Compound	Symmetry	System	Functional	Remark	Result
WSi2(110)/w-Al0.86B0.14N(0001)/WSi2(110) heterostructure under short-circuit boundary conditions	-	8 cation planes thick, ordered alloy with zigzag chains of the rarer cation, tetragonal WSi2 strained to fit the film, single domain	r2SCAN+rVV10	not checked against measurements; an interface reacted	out-of-plane polarization change ΔPz from the layered hexagonal phase to the film-center structure at zero field 137.2 μC/cm²; electric displacement at the centre of the film 135.9 μC/cm²; through-thickness strain in the middle of the film relative to bulk strained to the same in-plane lattice 0.0 %
gaseous Si(NCO)4	-	name: tetrakis(isocyanato)silane	r2SCAN-D4//ωB97X-D3(BJ)	not checked against measurements; this method's vertical and adiabatic electronic energies are in an impossible order, so at least one is poor	first vertical ionization energy 10.30 eV; adiabatic ionisation energy 10.40 eV
MgO	Fm-3m	Zr on Mg's site, net spin 1 μB at charge +1 and 2 μB at charge 0	HSE06 + one-dimensional multiphonon theory	from an extrapolated curve; other routes probably dominate; such values missed their lab check badly, and real capture can be far faster	electron capture cross section by direct multiphonon emission at room temperature for the defect in charge state +1 2.3e-19 cm²; electron capture cross section by direct multiphonon emission at 150 K for the defect in charge state +1 4.1e-19 cm²; electron capture cross section by direct multiphonon emission at 450 K for the defect in charge state +1 1.8e-19 cm²; Cn (300 K, direct multiphonon capture, defect charge q = +1 before capture) 4.5e-12 cm³/s; thermal activation energy of σn near 300 K, electron capture at q = +1 -0.02 eV
zinc-blende SiGe	F-43m	Ta on Si's site, an ordered alloy, charge 0, spin 1/2, about D2d symmetry, nucleus: Ta with 4 Ge at 2.53 Å, part of the defect and with the most spin	r2SCAN on HSE06 geometries	transition-metal guests' couplings missed their lab check; the orbital term is left out, and may be large; the isotropic part lacks core polarization; in a test radical the isotropic part was over 25% off the all-electron value	A_dip(¹⁸¹Ta) (A∥ = A_iso + 2A_dip) -30.1 MHz
an extra Rh atom in amorphous CaMgSi2O6	-	charge +1, Fermi level at mid-gap, mean over cells' lowest sites	PBEsol on r2SCAN geometries	not checked against measurements; a learned potential made the glass; this method may prefer other sites	solution energy relative to bulk Rh 3.20 eV; formation energy with μ_Rh set to the energy of an isolated Rh atom -3.47 eV
amorphous SiO2 with 4.1 OH per nm²	-	band of the O-H stretch of weakly hydrogen-bonded OH bonded to Si (2 modes per cell) at the reacting site before the step O-H* + O-HfBr3* → (O)2HfBr2* + HBr (earlier: HfBr4 binds at O-H and loses Br as HBr), 1.5 nm² cell	r2SCAN+rVV10	one small patch, and a learned potential made the glass	⟨d⟩ of the stretching bonds 0.966 angstrom; k∥ (Cartesian, interatomic, along the bond) 47.3 eV/Å²; hydrogen-bonding distance r(H···Br) 2.61 angstrom
non-crystalline In-Ga oxide of metal composition In:Ga = 1:5	-	O atom (bonded to 1 In and 2 Ga at 1.82 to 2.23 Å), defect-free quenched configuration #5	r2SCAN	such values missed their lab check; a learned potential made the glass	nuclear quadrupole coupling constant C_Q of ¹⁷O 5.77 MHz; quadrupolar asymmetry parameter ηQ 0.40
Ru(hfac)2(CO)2 adsorbed on Ru(0001) precovered with 13.2 Al per nm²	-	1.59 nm² cell, hfac: hexafluoroacetylacetonate	RPBE//rev-vdW-DF2	the same calculation in rev-vdW-DF2 missed its lab check on clean surfaces; the surface itself rearranges; an adsorbed state may be short-lived; the search may have missed a lower arrangement of the layer	energy of adsorption (negative = exothermic) 0.09 eV